Simulation summary

r2SCAN run on TiZnIn2 in P4/mmm finished: V/N = 18.5 Å³ per atom
PBEsol run on Zn3MgS2Te2 in C2, No. 5, +1.6% uniaxial strain along [100], other dimensions held (remark: without LO-TO splitting) finished: highest phonon wavenumber at q = 0 (without LO–TO splitting) = 341 1/cm
r2SCAN+SOC run on ScYCa4Se6 in C2/m, No. 12 finished: D(E) averaged from about 0.4 eV below to about 0.4 eV above EF = 0.379 states/eV per atom
LDA run on CdSiF6 in Fm-3m, No. 225 (remark: without LO-TO splitting) finished: highest phonon wavenumber at q = 0 (without LO–TO splitting) = 742 1/cm
PBEsol run on CuAg2SiS4 in I-4, No. 82 finished: bulk elastic modulus = 79 GPa
HSE06 run on PtScMg in Cmcm, No. 63, -3% biaxial strain in the (001) plane finished: V/N = 18.1 Å³ per atom
HSE06 run on Sc2CuO in R3m, No. 160, +3% biaxial strain in the (0001) plane finished: D(E) averaged from about 0.2 eV below to about 0.2 eV above EF = 0.536 states/eV per atom, Fermi-surface average of vF = 2.854 10⁵ m/s, strain energy = 17.04 meV per atom, half-trace of the in-plane stress tensor (compression negative) = 5.745 GPa
rMS-RPBEl run on CaMg2Cu3 in P4/mmm finished: D(E) averaged from about 0.2 eV below to about 0.2 eV above EF = 0.411 states/eV per atom
LAK run on LiSnAs in R-3m, -3% biaxial strain in the (10-10) plane finished: V/N = 23.3 Å³ per atom
r2SCAN+rVV10 run on Fe2NaIO6 in R3, No. 146 finished: computed band gap = 1.73 eV
r2SCAN run on HgAgCuSiTe4 in I-4, No. 82 finished: Voigt–Reuss–Hill shear modulus = 18.68 GPa, Hill-averaged Young's modulus = 49.70 GPa, highest Γ-point phonon frequency of the simulation cell = 343.0 1/cm, alloy formation enthalpy from the I-42m parent compounds Cu2HgSiTe4 and Ag2HgSiTe4 = 0.157 meV per atom, Voigt-Reuss-Hill Poisson ratio ν_VRH = 0.330, polycrystalline P-wave velocity = 3.404 km/s
optB86b-vdW run on Al2CuRu in R3m, No. 160 finished: V/N = 13.9 Å³ per atom
PBEsol run on AgIn3Sb2Te2 in P-4m2, +3% biaxial strain in the (001) plane (remark: without LO-TO splitting) finished: highest phonon wavenumber at q = 0 (without LO–TO splitting) = 170 1/cm
HISS+SOC run on La2GaSi3 in Pmm2 (remark: doubtful: differences from other cells or methods may come from unequal k-meshes, smearings or other settings) finished: D(E) averaged from about 0.2 eV below to about 0.2 eV above EF = 0.382 states/eV per atom
r2SCAN+SOC run on SnWS2Se2 in Cm finished: D(E) averaged from about 0.2 eV below to about 0.2 eV above EF = 0.322 states/eV per atom
LDA run on NiMo in P4/mmm, No. 123 finished: V/N = 12.5 Å³ per atom